DFT results

- trigonal LiNiAmF6 in P-31c: r2SCAN+U in-plane (ab) electron effective mass 46 m₀, electron effective mass along c 48 m₀
- tetragonal Mg2Rh4In2B in I4/mmm: r2SCAN unscreened plasma frequency 5.17 eV, root-mean-square Fermi velocity 7.75 ×10⁵ m/s, ρ0 × λ 14.8 ×10⁻¹⁶ Ω m², ħω_p,min 4.42 eV, maximum plasma frequency 6.43 eV, figure of merit ρλ along the optimal transport axis 10.1 ×10⁻¹⁶ Ω m²
- monoclinic Ac4RhIr2 in C2/m: r2SCAN Fermi-level DOS including spin-orbit effects 0.52 per eV per atom
- Hf2RuSi2 in P4/mbm: r2SCAN E_f -0.9 eV/atom
- orthorhombic Cs2RbInP2 in Ibam: r2SCAN+rVV10 effective mass of holes in the a direction 0.93 m₀, effective hole mass along the crystallographic c axis 1.5 m₀, effective mass of holes in the b direction 4.1 m₀
- Ca2Pd2Sb in C2/c: r2SCAN optical reflectivity R at 450 nm 46 %, optical reflectivity R at 550 nm 46 %, optical reflectivity R at 633 nm 49 %, optical reflectivity R at 650 nm 49 %
- orthorhombic Mn3NiP2 in Pmc21: r2SCAN nearest-neighbour bond length d(Ni–P) 2.25 Å, nearest-neighbour bond length d(Mn–P) 2.28 Å
- rhombohedral CaCu3MnRu3O12 in R-3: r2SCAN+U mean net atomic charge of Ca from Bader analysis 1.62 e, mean net atomic charge of Cu from Bader analysis 1.21 e, mean net atomic charge of Mn from Bader analysis 1.82 e, mean net atomic charge of Ru from Bader analysis 1.94 e, mean net atomic charge of O from Bader analysis -1.07 e